Simulation summary

AgGaP2Se6 (P-31c); r2SCAN+rVV10; exfoliation energy: 17.1 meV/Å²; exfoliation energy: 60 meV/atom; layer ionisation energy: 5.65 eV; layer electron affinity: 4.34 eV
monoclinic ordered Cs0.4Rb0.6Br (C2/m), V(Br) defect, Wyckoff position 2d (0, 0.5, 0.5), growth conditions most favorable for the defect; r2SCAN+rVV10 with HSE06 band edges; formation energy with Fermi level at valence band top (charge +1): -4.54 eV; formation energy with Fermi level at valence band top (charge 0): 0.08 eV; formation energy with Fermi level at valence band top (charge -1): 5.31 eV